DFT results

Experiment gives ZrN (Fm-3m) a Poisson's ratio of 0.25 and a Debye temperature of 515 K (B1, calorimetric, computed per mole of metal atoms, not per mole of all atoms, low-temperature specific heat). We ran LDA on rock-salt zirconium nitride and found that its Poisson's ratio (Hill average) is 0.253, its longitudinal speed of sound in a polycrystal is 8.217 km/s, its transverse speed of sound in a polycrystal is 4.724 km/s and its elastic Debye temperature is 688.8 K. When the (110) face of TiNiCu (space group I4mm) (t$_{film}$ = 10.8 Å) is calculated with PBE, the density of states within about 0.2 eV of the Fermi level is 0.589 states/eV per atom. We ran PET-MAD-S 1.6 (machine-learned potential) on SnCN2H5I2Br (space group Pm) (remark: doubtful: the cell and its end members may not have kept one structure) and found that its energy of mixing from SnCN2H5I3 and SnCN2H5Br3 in the Amm2 structure is -3.479 meV/atom. We ran PBEsol on a neutral magnesium monovacancy (site 1 of 2) in Mg$_{2}$ZnO$_{3}$ (space group P$\bar{1}$) (24-atom supercell, referenced to the pure elements) and found that its formation energy is 7.94 eV. When the (110) surface of rock-salt SrS (space group Fm-3m) (12.8 Å film) is calculated with RPBE, the electron affinity is 1.83 eV. As measured, NaVO3 (C2/c) has a formation enthalpy of -1145.8 kJ/mol, or -2.3751 eV/atom (298 K). When alpha-sodium metavanadate (space group C2/c) is calculated with WC (remark: doubtful: it includes the strain energy of another functional's geometry), the formation energy is -2.29 eV/atom. When the (001) surface of Li2MnCoAs2 (space group P-4m2) (6.2 Å film) is calculated with PBE (remark: doubtful), the net magnetic moment is 0.26 μB/atom. We ran r²SCAN on the (110) face of CoRuAl$_{2}$ (space group P4/mmm) (t$_{film}$ = 10.3 Å) and found that its surface energy is 2.44 J/m2. We ran PBEsol on HgZn$_{4}$Se$_{3}$Te$_{2}$ (space group R3m) and found that its theoretical band gap is 0.00 eV. We ran PBE on Mn substituting for Fe (site 1 of 2) in Fe2NiB3 (space group Cmcm) (12.5% Mn) and found that its density of states within about 0.4 eV of the Fermi level is 0.585 states/eV per atom, its spin polarisation near the Fermi level is -27.59 %, its net spin moment of the cell is 8.842 μB and its largest spin moment on one atom is 1.385 μB. When the (111) surface of W (Im-3m) is measured, the work function is 4.4 eV (bcc, single crystal, (111) face, thermionic emission). When the (111) face of bcc tungsten (t$_{film}$ = 10.0 Å) is calculated with PBEsol, the work function is 4.31 eV. When Ga$_{6}$PN$_{5}$ (space group P31m) is calculated with PBEsol, the mean electronic relative permittivity is 7.073 and the long-wavelength refractive index (mean over directions) is 2.659. When a neutral gallium monovacancy (site 1 of 3) in Ga$_{7}$Te$_{10}$ (space group R32) (34-atom simulation cell, Te-rich chemical potentials) is calculated with optB88-vdW (remark: doubtful: it includes the strain energy of another functional's geometry), the formation energy is 1.34 eV. As measured, SnS2 (P-3m1) has a formation enthalpy of -154 kJ/mol (298 K). We ran optB88-vdW on 2H-SnS2 (space group P-3m1) and found that its formation energy is -0.48 eV/atom. We ran r²SCAN on the (001) face of B1 magnesium sulfide (t$_{film}$ = 7.8 Å) and found that its mean distance to the nearest neighbour is 2.548 Å, its distance between the film's outermost nuclei is 5.320 Å and its shortest distance between two atoms is 2.496 Å. When a two-dimensional (2D) nanosheet of 1T-hafnium disulfide (1 monolayer) is calculated with PBE+D3(BJ), the formation energy is -1.60 eV/atom. When Ta substituting for Zr in ZrTiSi4 (space group F222) (1 in 6) is calculated with PBE, the density of states within about 0.4 eV of the Fermi level is 0.335 states/eV per atom. We ran SevenNet-l3i5 (machine-learned potential) on a neutral Be interstitial in BeSO4 (space group I-4) (30-atom cell, from the pure elements) and found that its formation energy is -0.48 eV. When the (110) face of zinc-blende aluminum arsenide (space group F$\bar{4}$3m) (t$_{film}$ = 18.1 Å) is calculated with PBE (remark: doubtful: it includes the strain energy of another functional's geometry), the surface energy is 0.76 J/m2. We ran PBE on O substituting for C in Hf4C3N (space group Pm-3m) (1 in 12) (remark: doubtful) and found that its substitution energy is -3.51 eV. We ran r²SCAN on Cl substituting for S (next to 2 Cd and 2 Zn) in CdZn2S3 (space group I-4m2) (1 in 15) and found that its lattice constant a is 3.923 Å, its lattice constant c is 17.02 Å, its mean distance from the doped site to its 4 nearest neighbours is 2.642 Å and its change in volume per atom is 2.166 %. We ran r²SCAN on the (11$\bar{2}$0) face of BaAlSi (space group P$\bar{6}$m2) (t$_{film}$ = 6.4 Å) and found that its surface energy is 0.85 J/m2. We ran r²SCAN+rVV10 on a sheet of GaS (space group P-6m2) (1 layer) and found that its electron affinity is 3.70 eV. When fluorine on the oxygen site in a sheet of tin monoxide (5.56% F substitution) is calculated with PBE, the density of states within about 0.4 eV of the Fermi level is 0.161 states/eV per atom.